1. tetragonal CaAg2Zn2 (I4/mmm, no. 139): r²SCAN spectral width of the hyperbolic regime 0.00 eV, absorptive part ε2 of the interband dielectric function averaged from 800 to 2500 nm 38
2. trigonal HfZr3C2Sb2 (P3m1, no. 156): r²SCAN spectral width of the hyperbolic regime 0.00 eV, absorptive part ε2 of the interband dielectric function averaged from 800 to 2500 nm 29
3. triclinic ScZr3Nb (P-1, no. 2): r²SCAN spectral width of the hyperbolic regime 0.00 eV, absorptive part ε2 of the interband dielectric function averaged from 800 to 2500 nm 55
4. Ca2La3Ru (Immm): r²SCAN spectral width of the hyperbolic regime 0.00 eV, absorptive part ε2 of the interband dielectric function averaged from 800 to 2500 nm 36
5. Y4Al5Si2 (P2/m): r²SCAN spectral width of the hyperbolic regime 0.00 eV, absorptive part ε2 of the interband dielectric function averaged from 800 to 2500 nm 34
6. Ca3Pt3Al8 (C2/m): r²SCAN spectral width of the hyperbolic regime 0.00 eV, absorptive part ε2 of the interband dielectric function averaged from 800 to 2500 nm 40
7. orthorhombic Nb12RhSn3 (Pmmm, no. 47): r²SCAN spectral width of the hyperbolic regime 0.00 eV, absorptive part ε2 of the interband dielectric function averaged from 800 to 2500 nm 61
8. orthorhombic Dy6Ni2Ga (Immm, no. 71): r²SCAN spectral width of the hyperbolic regime 0.00 eV, absorptive part ε2 of the interband dielectric function averaged from 800 to 2500 nm 40
9. BaRhSi2 (Cmcm): r²SCAN spectral width of the hyperbolic regime 0.00 eV, absorptive part ε2 of the interband dielectric function averaged from 800 to 2500 nm 24
10. Ca3Pt8Sb (R3m): r²SCAN spectral width of the hyperbolic regime 0.00 eV, absorptive part ε2 of the interband dielectric function averaged from 800 to 2500 nm 44
11. tetragonal La2Pd3AuZn4 (P-4m2, no. 115): r²SCAN spectral width of the hyperbolic regime 0.00 eV, absorptive part ε2 of the interband dielectric function averaged from 800 to 2500 nm 38
12. LaPtZnAl2 (P4/nmm): r²SCAN spectral width of the hyperbolic regime 0.00 eV, absorptive part ε2 of the interband dielectric function averaged from 800 to 2500 nm 38
13. tetragonal Sr2Pd3ZnGa4 (P-4m2, no. 115): r²SCAN spectral width of the hyperbolic regime 0.00 eV, absorptive part ε2 of the interband dielectric function averaged from 800 to 2500 nm 40
14. Mg2Rh3Ga (P-3m1): r²SCAN spectral width of the hyperbolic regime 0.00 eV, absorptive part ε2 of the interband dielectric function averaged from 800 to 2500 nm 17
15. Y2PdCuGa4 (Amm2): r²SCAN spectral width of the hyperbolic regime 0.00 eV, absorptive part ε2 of the interband dielectric function averaged from 800 to 2500 nm 33
16. orthorhombic Sr2Au4In5 (Immm, no. 71): r²SCAN spectral width of the hyperbolic regime 0.00 eV, absorptive part ε2 of the interband dielectric function averaged from 800 to 2500 nm 55